Calculations on a free-standing (110) slab of monoclinic (P21/c) HfO2 with 8 cation layers (1 O per face in a 38 Å² surface unit cell, each replaced with 2 F) with r2SCAN+rVV10 (remark: the same calculation in HSE06 missed its lab check; the k-mesh can miss a band edge) yield an ionization energy (IE) from the bulk VBM to the mean vacuum level of the two faces of 8.48 eV.